First-principles data

SnSrOTe (space group Pnma, No. 62), at T = 600 K / r2SCAN+rVV10 / 50% thermal conductivity accumulation frequency: 30 1/cm / 90% thermal conductivity accumulation frequency: 122 1/cm